crystal & symmetry & system & method & remark & result \\
\hline
AgZn2InS4 & I-42m & N on S's site & r2SCAN with HSE06 band edges & - & unpaired-spin count for q = 0 1; unpaired-spin count for q = -1 0.00 \\
Ag2LiPS4 & I-42m & As_S center, at the allowed chemical potentials that minimize its formation energy & r2SCAN with HSE06 band edges & - & formation energy with the Fermi level at midgap 1.50 eV \\
Y8SiTe4Se3 & R-3m & (0001) surface, ending in 4 Te over 4 Y & r2SCAN+rVV10 & - & workfunction 5.45 eV \\
Mg2Si (dimagnesium silicide) & Fm-3m & N_Si center & r2SCAN with HSE06 band edges & - & unpaired-spin count for q = +1 0.00; unpaired-spin count for q = 0 1 \\
parakeldyshite (Na2O7Si2Zr) & - & (001) surface, NaO termination above SiO, from the bulk band edges & HSE06 & - & IP 5.93 eV \\
zincblende cadmium monosulfide & F-43m & Ag_Cd center & r2SCAN with HSE06 band edges & further charges may be stable & unpaired-spin count for q = 0 1; unpaired-spin count for q = -1 0.00 \\
O4SnV(010) surface & Cmmm & O termination above SnVO2 & r2SCAN+U & - & outward displacement of the outermost O atoms relative to the slab centre 0.01 Å \\
diamond cubic elemental silicon & - & H_i-H_i pair & HSE06 & - & E_b ((H_i–H_i)[0] formed from H_i[-] + H_i[+], isolated defects minus complex) 2.02 eV \\